r²SCAN gives AgNb3O8 (space group Ibam) (absolute temperature 300 K) a wavenumber below which vibrational modes carry 50% of the heat current of 122 cm⁻¹ and a wavenumber below which vibrational modes carry 90% of the heat current of 548 cm⁻¹.
r²SCAN gives GaSiO3 (space group P-31m) (absolute temperature 300 K) a wavenumber below which vibrational modes carry 50% of the heat current of 76 cm⁻¹ and a wavenumber below which vibrational modes carry 90% of the heat current of 157 cm⁻¹.